[r2SCAN] Sc-Pd-Be compound ScPdBe2 in Fm-3m, #225, (1 1 0)-oriented surface: work function φ = 3.23 eV
[r2SCAN] Pd2Te in Pnma, (001) surface: work function φ = 4.70 eV